r2SCAN run on InGaAl4N2As4 [Cm] finished: mean distance from In to its 3 nearest neighbours = 2.372 Å, mean distance from Ga to its 3 nearest neighbours = 2.175 Å